[GGA-PBEsol] orthorhombic Sr₂ThO₄ [Pbam]: formation enthalpy = -3.3 eV per atom
[r2SCAN+rVV10] orthorhombic Y₃InO₆ [Ibca]: formation enthalpy = -3.4 eV per atom
[r2SCANh] Ba3PbSn12O16 [P-6]: formation enthalpy = -1.7 eV per atom
[r²SCAN] triclinic Bi₅CoFe₄O₁₅ [P1]: formation enthalpy = -1.4 eV per atom
[r²SCAN] trigonal ErNiGeH [P3̄m1]: formation enthalpy = -0.7 eV per atom
[r²SCAN] TiMnGe [P-62m]: formation enthalpy = -0.6 eV per atom
[PBE0] cubic NaIn₇Si₄F₂₄ [P4̄3m]: formation enthalpy = -2.7 eV per atom
[rev-vdW-DF2] TbAgSe2 [I41md]: formation enthalpy = -1.2 eV per atom
[r2SCAN+rVV10] Dy3Se4 [I-43d]: formation enthalpy = -2.1 eV per atom
[r2SCAN+rVV10] rhombohedral Pt₂Ag₃ [R3̄m]: formation enthalpy = -0.1 eV per atom
[GGA-PBEsol] orthorhombic ScGe₃ [Cmcm]: formation enthalpy = -0.5 eV per atom
[r²SCAN] cubic Ni₇InSi₁₆ [Fm3̄m]: formation enthalpy = -0.1 eV per atom